Calculations on Sr2ZnWO6 (I4/m) with DFT-r2SCAN yield an effective mass of electrons in the (001) plane of 2.6 m₀ and an electron effective mass along the c axis of 1.4 m₀.
Calculations on K4ZrO4 (P-1, no. 2) with DFT-r2SCAN yield an electron effective mass m* along a direction tilted 25° from the reciprocal axis a* of 0.52 m₀, an electron effective mass at 22° from the normal to the ac plane of 0.56 m₀ and an effective mass of electrons at an angle of 4° to [101] of 0.62 m₀.
Calculations on NaAmW2O8 (I-4, no. 82) with DFT-r2SCAN yield an effective mass of electrons in the (001) plane of 15 m₀.
With r²SCAN+U, we obtain for UTaO5 (P2221) an electron effective mass along the c axis of 1.6 m₀, a me*[010] of 2.2 m₀ and an a-axis electron effective mass of 13 m₀.